## Hf2GeSiO8 (C2/m)
PBE results
⟨d⟩ from the Hf site to its 6 NNs: 2.071 Å

## WHfO4 (P21/c)
PBEsol results
⟨d⟩ from the Hf site to its 6 NNs: 2.092 Å

## Sn3HfO8 (C2/m)
PBE results
⟨d⟩ from the Hf site to its 6 NNs: 2.092 Å

## Ta2HfW2C5 (C2/m)
r²SCAN results
⟨d⟩ from the Hf site to its 6 NNs: 2.255 Å

## BaCaHf2O6 (Pm)
PBEsol results
⟨d⟩ from the Hf site to its 6 NNs: 2.066 Å

## Pb2HfTiO6 (P4mm)
PBEsol results
remark: doubtful
⟨d⟩ from the Hf site to its 6 NNs: 2.075 Å

## HfSnS4 (C2/m)
PBE+D3(BJ) results
⟨d⟩ from the Hf site to its 6 NNs: 2.553 Å

## ZrHfO4 (P2/c)
PBEsol results
⟨d⟩ from the Hf site to its 6 NNs: 2.080 Å